Formula & Space group & Theory & Volume per atom [Å^3/atom] \\
\hline
In3P2Sb & C222_1, #20 & PET-MAD-S 1.6 (machine-learned potential) & 28.5 \\